DFT results

Calculations on Mg2MnPBr3 [P-3m1] with r2SCAN+rVV10 yield a calculated band-gap energy of 0.1 eV.